HSE06-D3(BJ)//r2SCAN+rVV10 gives the reaction Al(Me2amd)* + 2 F* → Al vacancy + AlF2(Me2amd)(g) (Me2amd = N,N'-dimethylacetamidinate) at a top Al atom (originally bonded to 5 F) on surface site with coordination number 5 on α-AlF3(01-12) (periodic surface cell, 1.92 nm² in area) (remark: not checked against measurements) an energy cost of releasing the etch product from the surface into the gas phase of 5.71 eV.
HSE06-D3(BJ)//r2SCAN+rVV10 gives the reaction AlBr2* + F* → Al vacancy + AlFBr2(g) at a top Al atom (originally bonded to 3 F and 3 O) on fluorinated α-Al2O3 (0001) surface with an F coverage of 10.2 nm⁻² (1.37 nm² cell of a rebuilt version of the surface) (remark: not checked against measurements; the starting site has a lower form; the surface has many rebuilt forms, and lower ones may exist) an energy cost of releasing the etch product from the surface into the gas phase of 4.61 eV.
rev-vdW-DF2//r2SCAN+rVV10 gives the reaction ZrCl4* → ZrCl4(g) at the added Zr atom (originally bonded to 6 F) on β-ZrF4(100) decorated with a single ZrF4 unit (periodic surface cell, 1.54 nm² in area) (remark: not checked against measurements; a state may be metastable) an energy cost of releasing the etch product from the surface into the gas phase of 1.02 eV.
RPBE//r2SCAN+rVV10 gives the reaction Hf(dmae)* + 3 F* → Hf vacancy + HfF3(dmae)(g) (dmae = 2-dimethylaminoethoxide) at a top Hf atom (originally bonded to already come out onto the surface, 6.3 Å from its site, and has 6 F) on fluorinated monoclinic HfO2(-111), with 18.3 F per nm² (in a rebuilt form of the surface, 1.31 nm² cell) (remark: not checked against measurements; the surface has many rebuilt forms, and lower ones may exist; the surface is metastable, as it has a lower form) an energy cost of releasing the etch product from the surface into the gas phase of -0.16 eV.